DFT results

4H-SiC by HSE06 => calculated band gap 3.19 eV; vs experiment: band gap = 3.26 eV (4H, indirect)
orthorhombic HfTaNbTiO₈ (Cmm2) by optB88-vdW+U => volume 12.2 Å³/atom
cubic SmAgCu₄ (F4̄3m), Pd substituting for Ag, sublattice concentration 1/4 by PBEsol (remark: not the ground state) => net spin moment of the cell 23.62 μB, largest spin moment on one atom 5.456 μB
(112̄0) trigonal AuPdSn₂ surface (P3̄m1), 8.4 Å thick film by PBE => calculated band gap 0.00 eV
trigonal TiSiC₂ (P3m1), neutral antisite C on the Si sublattice (site 2 of 2), periodic cell with 32 atoms by HSE06 => calculated widest gap near the Fermi level 1.677 eV, calculated gap between filled and empty levels 1.677 eV
tetragonal LiInO₂ (P4/nmm), neutral antisite Li on the In sublattice, biaxially strained by +1.5% in the (001) plane (ordered-cell indices), supercell of 32 atoms, chemical potentials of the pure elements by PBE+D3(BJ) (remark: doubtful) => defect formation energy 2.41 eV
In3Ga2As3Sb2 (Cm), neutral In-on-Sb antisite (next to 4 In), 30-atom cell, from the pure elements by PBEsol+D3 (remark: doubtful: it includes the strain energy of another functional's geometry) => defect formation energy 1.00 eV
tetragonal In₃P₂As (I4/mmm) by LDA => density of states within about 0.4 eV of the Fermi level 0.509 states/eV per atom
monoclinic BaSrTi₂O₆ (Cm), K substituting for Ba, sublattice concentration 1/4 by PBEsol => lattice constant a 5.564 Å, lattice constant b 5.559 Å, lattice constant c 7.851 Å, mean distance from the doped site to its 12 nearest neighbours 2.830 Å, change in volume per atom -0.730 %
(100) orthorhombic HfTiSi₂ surface (Pmn2₁), 3.7 Å thick film by PBEsol => work function 4.21 eV
(100) rutile VO₂ surface, 9.1 Å thick film by LDA => mean distance to the nearest neighbour 1.821 Å, distance between the film's outermost nuclei 8.739 Å, shortest distance between two atoms 1.741 Å
rhombohedral BiSbSeTe₂ (R3m), 2D sheet, 1L by r2SCAN+D3(BJ) (remark: doubtful) => ionization energy 5.25 eV
(010) monoclinic Ge₂SiN₄ surface (P2₁/m), 4.5 Å thick film by PBE => ionization energy 6.02 eV
Al3PAs2 (P3m1) by r2SCAN => calculated widest gap near the Fermi level 1.760 eV, calculated gap between filled and empty levels 1.760 eV
cubic Cs₂ReCl₆ (Fm3̄m), neutral Re monovacancy, vs. pure elements, 36 atoms/cell by r2SCAN => defect formation energy 8.23 eV
NiAs-type FeTe, neutral Fe monovacancy, Te-rich limit, 32-atom supercell by PBE => defect formation energy -0.45 eV